{"compound": "glassy InGaZnO4", "system": "O atom (bonded to 2 In and 1 Ga; 3.85 Å from the defect) at interstitial H (charge -1; as a hydroxyl; nearest metals Ga at 2.2 Å, Zn at 2.4 Å, Ga at 2.4 Å, In at 2.9 Å and Ga at 3.0 Å)", "method": "HSE06 on r2SCAN geometries", "remark": "such values missed their lab check; a learned potential made the glass; metals trap two of the electrons, and in HSE06 such forms are almost never as stable as charge +1; includes a lasting rearrangement of the glass", "quadrupole coupling C_Q of ¹⁷O [MHz]": 5.67}
{"compound": "(111)-oriented silicon in which every top surface atom carries one F atom", "system": "etch step (*Si)SiF3 + HCl(g) → *SiH + SiClF3(g) (HCl breaking the last Si-Si back bond; once the site has reacted with 2 F2), 1.15 nm² surface cell", "method": "r2SCAN+rVV10", "remark": "not checked against measurements; a better way to the gas may need less; an adsorbed atom starts beneath the surface; may include the relief of strain in an etched pit; other bonds change too; the product probably lies well above its usual form", "desorption energy of the gaseous product [eV]": 0.47}
{"compound": "amorphous multicomponent oxide with In, Ga and Zn cations in a mole ratio of 2:1:2", "system": "O atom (of a hydroxyl; neighbours Ga at 1.88 Å (which has 4 O), Zn at 2.03 Å (4 O), Zn at 2.14 Å (6 O); H at 1.020 Å; 1.02 Å from the defect) at interstitial H (charge +1; as a hydroxyl; nearest metals Ga at 2.3 Å, Ga at 2.3 Å, Zn at 2.7 Å, In at 2.8 Å and Zn at 3.0 Å)", "method": "HSE06 ΔSCF on r2SCAN geometries", "remark": "a learned potential made the glass; without the cell's charged background, about 0.2 eV higher per unit of positive charge", "core-level O 1s binding-energy shift (relative to its element's mean in the defect-free film) [eV]": 1.50}
{"compound": "polar orthorhombic (Pca21) ZrO2 with Gd on 6.25% of the cation sites and compensating vacancies on 1.56% of the O sites", "system": "stress-free, one quasi-random Zr30Gd2O63 cell", "method": "r2SCAN+rVV10", "remark": "not checked against measurements", "lattice constant a [Å]": 5.277, "lattice constant b [Å]": 5.088, "lattice constant c [Å]": 5.124}
{"compound": "tmeda adsorbed on Si-terminated NiSi2(111)", "system": "tmeda: tetramethylethylenediamine", "method": "r2SCAN+rVV10//rev-vdW-DF2", "remark": "the same calculation in rev-vdW-DF2 missed its lab check on binding energies", "harmonic free energy of adsorption at 10 Pa (200 °C) [eV]": -0.18, "harmonic free energy of adsorption at 10 Pa (300 °C) [eV]": 0.11, "harmonic free energy of adsorption at 10 Pa (400 °C) [eV]": 0.41}
{"compound": "Ni3Si", "space_group": "Pm-3m", "system": "Ni on Si's site", "method": "PBEsol + dilute-defect thermodynamics with r2SCAN vibrations", "remark": "not checked against measurements; uses lower magnetic states in which it wasn't relaxed", "log10 of the equilibrium concentration per lattice site at 400 °C (stoichiometric crystal)": -8.4, "log10 of the equilibrium concentration per lattice site at 400 °C (0.2 at.% excess Ni)": -2.7, "log10 of the equilibrium concentration per lattice site at 400 °C (0.2 at.% excess Si)": -14.1}
{"compound": "amorphous In-Zn oxide (In:Zn = 1:2)", "system": "In atom (neighbours O at 2.04, 2.12, 2.16, 2.19 and 2.20 Å; nearest metal Zn at 3.03 Å; 3.57 Å from the defect) at an O vacancy holding two H (charge +1; as two H on metals; the missing O was bonded to 2 In and 2 Zn; nearest metals Zn at 1.9 Å, In at 2.1 Å, In at 2.3 Å, Zn at 3.0 Å and Zn at 3.4 Å)", "method": "HSE06 on r2SCAN geometries", "remark": "a learned potential made the glass; this form is never the stable one in HSE06", "net s spin on the atom (in its PAW sphere) [electrons]": -0.001, "net p spin on the atom (in its PAW sphere) [electrons]": -0.001, "net d spin on the atom (in its PAW sphere) [electrons]": 0.001}
{"compound": "dissociation of an isolated TiClBr2 molecule into TiClBr and Br⁻ upon capture of a free electron", "method": "CCSD(T)//ωB97X-D3(BJ)", "remark": "not checked against measurements", "thermochemical threshold energy at 0 K [eV]": 0.59}
{"compound": "bare Ru(0001) surface", "system": "reaction TiCl4 → TiCl3* + Cl* at a full inhibitor layer of acetic acid (bound by AcOH → C2H3O2* + ½ H2; 7.6 per nm²), 1.57 nm² supercell", "method": "rev-vdW-DF2//r2SCAN+rVV10", "remark": "not checked against measurements; the adsorbed precursor is ionized, so this holds only at about one per cell; the inhibitors move aside, over an unknown barrier", "activation barrier (from the adsorbed state) [eV]": 2.38}
{"compound": "solid In(C5H10NOS)3 (C5H10NOS has SMILES CCN(CC)C(=O)[S-])", "system": "molecular crystal, space group P-1, Z = 2 in the primitive cell", "method": "rev-vdW-DF2", "density [g/cm³]": 1.550, "lowest optical phonon wavenumber at Γ [cm-1]": 22}
{"compound": "monoclinic O2Zr", "system": "H(i), charge-state-specific ground-state geometry", "method": "DD-r2SCAN", "remark": "not checked against measurements", "lowest principal value of the elastic dipole (positive if it expands the crystal) (charge +1, Fermi level at the valence band top) [eV]": -2.7, "middle principal value of the elastic dipole (positive if it expands the crystal) (charge +1, Fermi level at the valence band top) [eV]": 0.0, "highest principal value of the elastic dipole (positive if it expands the crystal) (charge +1, Fermi level at the valence band top) [eV]": 5.2}
{"compound": "dissociative electron ionisation of an isolated SnO(OH) molecule giving neutral Sn(OH), O⁺ and 2 outgoing electrons", "method": "B2GP-PLYP-D3(BJ)//ωB97X-D3(BJ)", "remark": "not checked against measurements", "thermochemical threshold energy at 0 K [eV]": 17.10}
{"compound": "rupture of the Si–Cl bond in SiCl3-Cl by hydrolysis in aqueous medium with HF as promoter", "system": "microsolvated by 3 extra waters, 1 mol/L etchant, associative route", "method": "PBE0-D3(BJ)/SMD//B3LYP-D4", "remark": "this method missed its lab check", "Gibbs energy barrier at 25 °C (largest rise from the reactants or any minimum reached first) [kJ/mol]": 61.9, "log10 of the Eyring rate per bond in s⁻¹ (25 °C, 1 mol/L of etchant)": 2.0}
{"compound": "CH2C(C)OH on Ir(211)", "method": "rev-vdW-DF2", "remark": "this method missed its lab check", "formation energy (against CH4(g), H2O(g) and H2(g)) [eV]": 2.48}
{"compound": "nitrogen incorporated in place of oxygen in an amorphous oxide of In, Ga and Zn in the atomic ratio 1:2:1", "system": "charge 0, with N bonded to Zn at 2.00 Å, Ga at 2.13 Å, In at 2.22 Å, In at 2.27 Å", "method": "r2SCAN meta-GGA", "remark": "a learned potential made the glass", "Bader charge of that N [e]": -1.19}
{"compound": "hydroxylated α-cristobalite SiO2(101) with 4.9 single silanols per nm²", "system": "etch step (*O)3SiF + CH2F2(g) → (*O)2SiF2 + *OCH2F (CH2F2 breaking the Si-O back bond), 1.63 nm² surface cell", "method": "RPBE//r2SCAN+rVV10", "remark": "r2SCAN+rVV10 missed its lab check on barriers", "activation barrier (from the adsorbed state) [eV]": 2.97, "transition-state energy (relative to the separated reactants) [eV]": 2.95, "reverse barrier [eV]": 1.80}
{"compound": "gaseous GaFBr2", "system": "name: dibromofluorogallium", "method": "ωB97M-V without VV10//ωB97X-D3(BJ)", "dipole moment [D]": 1.24}
{"compound": "*CH3NHCH2 → *CH3NHCH + *H on CoSi2(111) (Si-terminated)", "method": "optB88-vdW//rev-vdW-DF2", "remark": "not checked against measurements", "reaction energy (each species adsorbed separately) [eV]": 0.13}
{"compound": "H-covered Si(001)-2×1, with its top two layers of Ge", "system": "reaction H* + H* → H2(g) (recombinative desorption) at neighbouring atoms of two dimers in one row (Ge-H and Ge-H), 2.36 nm² surface cell", "method": "transition-state theory on r2SCAN+rVV10", "remark": "this method missed its lab check on barriers", "log10 of the rate constant of crossing the barrier in s⁻¹ (400 °C)": 2.0, "log10 of the rate constant of crossing the barrier in s⁻¹ (600 °C)": 4.9, "log10 of the rate constant of crossing the barrier in s⁻¹ (800 °C)": 6.7, "log10 of the rate constant of crossing the barrier in s⁻¹ (1000 °C)": 8.0}
{"compound": "clean TiN(100) slab", "system": "C atom (bonded to 2 H and 2 C; 2.9 Å above the adsorbate-free surface's top heavy atom) of intact adsorbed butanal, coverage 0.86 × 10¹⁴ cm⁻²", "method": "PBEsol ΔSCF on r2SCAN+rVV10 geometries", "remark": "its lab check passed, but had no case like this; the hole is probably overscreened in this small cell", "core-level C 1s binding energy (from the Fermi level, calibrated to one measured line) [eV]": 285.44}
{"compound": "27.6 O atoms/nm² at the interface between CsCl-type NiAl(110) and CsCl-type NiAl(110)", "system": "sequence from the lowest layer up, close-packed atomic rows parallel to each other", "method": "LDA + Landauer transport", "remark": "the same calculation in r2SCAN missed its lab check on sharp joins of pure metals; an idealized interface; tunneling, so only an order of magnitude; its magnetic state is unsure; a lower structure may exist", "specific resistance of one spin channel alone (spin up) [fΩ m²]": 242, "specific resistance of one spin channel alone (spin down) [fΩ m²]": 242}
{"compound": "amorphous multicomponent oxide with In, Ga and Zn cations in a mole ratio of 5:1:6", "system": "In atom (bonded to 5 O and 1 H; to 6 O without the defect; 1.83 Å from the defect) at an O vacancy holding one H (charge -1; as H on metal; the missing O was bonded to 1 In, 1 Ga and 2 Zn; nearest metals Zn at 1.9 Å, Ga at 1.9 Å, In at 2.2 Å, Zn at 2.3 Å and Zn at 3.4 Å)", "method": "LAK on r2SCAN geometries", "remark": "such values missed their lab check, which had only other elements; a learned potential made the glass; it may ionize in a larger cell; metals trap two of the electrons, and in HSE06 such forms are almost never as stable as charge +1; the sign means little, as η is near 1", "quadrupole coupling C_Q of ¹¹⁵In [MHz]": -138}
{"compound": "porous OSG low-k dielectric (SiCOH) with Si:CH3 = 3:2 (represented by Si27C18O45H54)", "system": "one CO molecule, lowest-energy solute site in one amorphous cell, centred 3.28 Å from the nearest atom of the solute-free host, minimum solute–host separation r(C–H) = 3.03 Å", "method": "PBE0-D3(BJ) on r2SCAN+rVV10 geometries", "remark": "not checked against measurements; the glass is a bond-switching model", "solution energy (from the free gas, negative if bound) [eV]": -0.25}
{"compound": "OH-terminated amorphous Ta2O5 (4.7 OH nm⁻²)", "system": "reaction [C5H7O2]* + HfCl4 → Cl* + [C5H7O2]HfCl3* at a full inhibitor layer of acetylacetone (enol) (bound by Hacac + OH* → C5H7O2* + H2O; 3.1 per nm²), 1.27 nm² supercell", "method": "r2SCAN+rVV10", "remark": "not checked against measurements; in the adsorbed product the ligand only bridges to the surface; one patch of a glass that a learned potential made; the slab has a lower form", "reaction energy (from the separated reactants to the adsorbed products) [eV]": -1.22}
{"compound": "pseudomorphic V on TiN(111), with a full layer of O in the places of the next N", "method": "DFT (PBEsol)", "remark": "the same calculation in r2SCAN+rVV10 missed its lab check on wetting; a layer relaxed to another structure in this method; an idealized termination", "energy per atom to add monolayer 2 from the unstrained bulk metal [eV]": -0.24, "energy per atom to add monolayer 3 from the unstrained bulk metal [eV]": 0.28}
{"compound": "3C-CSi", "system": "Ni(Si), charge-state-specific ground-state geometry", "method": "HSE06 hybrid DFT", "remark": "not checked against measurements", "relaxation volume (charge +1, Fermi level at the valence band top) [Å³]": 0.6, "relaxation volume (charge +1, Fermi level at the conduction band bottom) [Å³]": 0.2, "slope of the formation energy with tensile biaxial strain in the (001) plane (charge +1, Fermi level at the valence band top) [meV/%]": -12, "slope of the formation energy with tensile strain under uniaxial stress along [110] (charge +1, Fermi level at the valence band top, minimum over orientations) [meV/%]": -32, "slope of the formation energy with tensile strain under uniaxial stress along [110] (charge +1, Fermi level at the valence band top, maximum over orientations) [meV/%]": 19}
{"compound": "self-standing CeO2(110) film of 8 cationic layers derived from the bulk Fm-3m fluorite structure", "system": "H2O uptake: 1 per 42 Å² per face", "method": "PBEsol on r2SCAN+rVV10 geometries", "remark": "not checked against measurements", "energy relative to the bulk cubic (fluorite, Fm-3m) phase and free H2O at 0 K [meV per cation]": 256.5}
{"compound": "Mo(CH2CHCHCH2)3* dissociation to Mo(CH2CHCHCH2)2(CH2CHCCH2)* + H* at the (110) surface of molybdenum", "method": "harmonic transition-state theory on r2SCAN+rVV10//rev-vdW-DF2", "remark": "the same calculation in rev-vdW-DF2 missed its lab check on barriers", "log10 of the forward rate constant in s⁻¹ (200 °C)": 9.1, "log10 of the forward rate constant in s⁻¹ (300 °C)": 9.9, "log10 of the forward rate constant in s⁻¹ (400 °C)": 10.4, "log10 of the backward rate constant in s⁻¹ (300 °C, per site at unit coverages)": 2.5, "log10 of the reaction probability per collision from the gas (300 °C)": 0.0}
{"compound": "gas-phase reaction Zr(CH3O)(MeCp)2(CH3) → Zr(HCHO)(MeCp)2 + CH4", "method": "ωB97M(2)//PBE0-D3(BJ)", "remark": "the same calculation in ωB97M-V missed its lab check on main-group barriers", "activation enthalpy at 298 K (one step) [kJ/mol]": 138.8}
{"compound": "polar orthorhombic (Pca21) ZrO2 with La on 6.25% of the cation sites and compensating vacancies on 1.56% of the O sites", "system": "(111) film at -2% biaxial strain, one quasi-random Zr30La2O63 cell", "method": "r2SCAN meta-GGA", "remark": "not checked against measurements", "lattice constant a [Å]": 5.270, "lattice constant b [Å]": 5.075, "lattice constant c [Å]": 5.133}
{"compound": "a 6-atom W cluster on bare α-Al2O3(0001)", "system": "unreacted with the surface", "method": "r2SCAN+rVV10", "remark": "this method missed its lab check; the flat form isn't level", "energy of the heaped or upright form less the flat-lying form [eV]": -0.27}
{"compound": "Ag", "space_group": "Fm-3m", "system": "Co_Ag at the (111) intrinsic stacking fault", "method": "PBEsol on r2SCAN geometries", "remark": "not checked against measurements", "segregation energy (on the site nearest the fault plane, negative if bound) [eV]": 0.062, "segregation energy (on the lowest site near the fault, negative if bound) [eV]": 0.001}